First-principles data

Formula, Space group, Case, Functional, Result
Hf4AuGaN2(11-20) slab, "P-6m2, hexagonal", t_film = 4.8 Å, r2SCAN, mean nearest-neighbor separation 2.294 Å; height difference between the highest and lowest nuclei in the film 3.704 Å; minimum interatomic distance 2.062 Å
Cs2CaCdI6, P-3m1, "(10-10) surface, 21.4 Å film", TASK, electron affinity (EA) 2.07 eV
Ta3W2, "I4/mmm, tetragonal", "substitutional niobium impurity at the tungsten site (NbW), 1-in-10 replacement", LDA, density of states within about 0.4 eV of the Fermi energy 0.956 states/eV per atom
CdHfF6, -, "film with its surfaces parallel to the (001) planes, about 8 Å thick, with chlorine in place of the outermost fluorine", HSE12s, electron affinity (EA) 3.98 eV
Nb4Cu3, "Cmmm, orthorhombic", "substitutional molybdenum impurity at the niobium site (MoNb) (15-fold site), 1-in-16 replacement", PET-OMat-S (machine-learned potential), substitution energy E_sub 0.53 eV
BaLaAlS4, "P2_1/m, monoclinic", "substitutional silicon impurity at the aluminum site (SiAl), 1-in-4 replacement", r2SCAN, length of lattice vector a 6.721 Å; lattice constant b 6.662 Å; c-axis lattice parameter 8.486 Å; mean dopant-site bond length (CN = 4) 2.122 Å; relative change in volume per atom -1.118 %
ordered MnAlSi0.5Ge0.5, "Imma, orthorhombic", -, PBEsol, density of states within about 0.4 eV of the Fermi energy 0.535 states/eV per atom; spin polarization near E_F -42.61 %; largest on-site spin moment 1.623 Bohr magnetons; mixing enthalpy with respect to P4/nmm MnAlGe and P4/nmm MnAlSi 1.301 meV per atom
Ca2PtPdSn4, Amm2, -, HSE06, density of states within about 0.4 eV of the Fermi energy 0.278 states/eV per atom